DFT results

Formula & Space group & Method & Result \\
\hline
Zr3In & Pm-3m & r²SCAN & r2SCAN electron-phonon resistivity at 300 K in the lowest-resistivity direction 34.42 uOhm cm; ρ$_{max}$/ρ$_{min}$ over crystal directions in r2SCAN 1.00; ρ$_{ph}$(77 K) from Ziman's formula with r2SCAN 5.92 uOhm cm; phonon-limited temperature coefficient of resistivity α (r2SCAN, 300 K) 0.355 % per K; Drude momentum relaxation time at T = 300 K calculated with r²SCAN 10.1 fs; Drude plasma frequency calculated with r2SCAN 3.75 eV \\
GaYBa$_2$Te$_5$ & Cmc2$_1$, orthorhombic & r2SCAN+rVV10 & crystallographic density D$_x$ 5.58 g/cm³; energy relative to competing phases 0 meV/atom; cohesive energy per atom 4.26 eV per atom \\